We ran DD-PBE0 on HSE06 geometries on a complex of a titanium dopant on a hafnium site and an aluminum dopant on a hafnium site (Ti_Hf–Al_Hf) in HfO2 (hafnium oxide) (Pca21, no. 29) (charge 0, spin 1/2, about C1 symmetry, nucleus: Hf with 7 O at 2.02 to 2.26 Å, 2.23 Å from the atom with the most spin) (remark: a lower, rearranged state exists; the electron may be partly the host's own; the isotropic part lacks core polarization) and found that its isotropic component of the ¹⁷⁷Hf hyperfine tensor is -10.2 MHz and its ¹⁷⁷Hf dipolar HFC A_dip (A∥ = A_iso + 2A_dip) is -0.31 MHz.

We ran PBEsol on rescaled r2SCAN geometries on the bound Ar–vacancy pair, with the vacancy on the Ti site, in TiC (titanium carbide) (Fm-3m, no. 225) (Ar with 5 Ti and 9 C neighbors, host C shifted to off-lattice positions) (remark: not checked against measurements; the lowest interstitial has a host atom off its site, which may take a high barrier to reach; the lone vacancy reconstructs, with host C displaced off the lattice sites) and found that its binding energy of interstitial argon to the vacancy excluding ZPE (positive for attraction) is 3.92 eV and its trapping energy of interstitial argon at the vacancy (positive if trapping is favourable, including r2SCAN zero-point energy) is 3.92 eV.